| crystal | space group | system | theory | remark | result |
|---|---|---|---|---|---|
| AlGaHgSe2Te2 | C2 | - | PET-OMAD-S (machine-learned potential) | - | formation energy referenced to the C2 phases of HgGa2Se2Te2 and HgAl2Se2Te2 3.157 meV atom⁻¹ |
| N3Nb2Zr | P-6m2 | substitutional oxygen impurity at the nitrogen site (site 1 of 3), 1-in-24 replacement | r²SCAN | - | ΔE_sub -1.3 eV |
| Pb2Se5Sn4Te | P3m1 | substitutional indium impurity at the tin site (site 2 of 4), 1-in-12 replacement | PET-OMat-S (machine-learned potential) | - | ΔE_sub 0.0 eV |
| Mg4Pt5Y (101) | P4/mmm | 9.8 Å slab | GGA-PBEsol | - | surface formation energy 1.7 J m-2 |
| beta-AuTi3 | - | substitutional ruthenium impurity at the titanium site, 1-in-24 replacement | r²SCAN | - | DOS near E_F (about ±0.4 eV) 0.913 states/eV per atom |
| CoPd3Ni3 | R3m | - | GGA-PBEsol | - | formation energy 0.1 eV per atom |
| NpCu2Ge2 | I4/mmm | (100) surface, 4.0 Å film | PBEsol+SOC | - | DOS near E_F (about ±0.2 eV) 1.369 states/eV per atom; largest single-site spin moment (m_max) 3.550 Bohr magnetons; magnitude of the largest atomic orbital magnetic moment 3.788 Bohr magnetons |
| AlFe4Si2V (11-20) | R-3m | 3.9 Å slab | MVS | doubtful | largest single-site spin moment (m_max) 2.739 Bohr magnetons |
| Al3Pt2 | P-3m1 | - | WC | - | DOS near E_F (about ±0.4 eV) 0.190 states/eV per atom |
| HfO6SiSn2 | R3 | atomically thin sheet, 1 ML | rMS-RPBEl | doubtful: it includes the strain energy of another functional's geometry | formation energy -2.1 eV per atom |
| Al2InP3 | P3m1 | substitutional zinc impurity at the aluminum site (site 4 of 4), 1-in-16 replacement | SCAN+rVV10 | doubtful: the moment doesn't fit the electron count, so bands are partly filled on this k-mesh | total spin magnetic moment of the cell 0.556 Bohr magnetons; largest single-site spin moment (m_max) 0.048 Bohr magnetons |
| C3Hf8N3S2 | P-3m1 | neutral hafnium vacancy (next to 6 N), 48-atom supercell, elemental reference states | GGA-PBEsol | - | formation energy 2.5 eV |